When the (100) surface plane of monoclinic InAg2Au6 (space group C2/m, monoclinic) (8.7 Å film) is calculated with DFT (PBEsol), the density of states within about 0.2 eV of the Fermi level is 0.294 states/eV per atom.
When the (100) surface plane of tetragonal Sn2AuPdSr (space group P4/nmm, tetragonal) (7.0 Å film) is calculated with HSE06 hybrid DFT, the density of states within about 0.2 eV of the Fermi level is 0.381 states/eV per atom.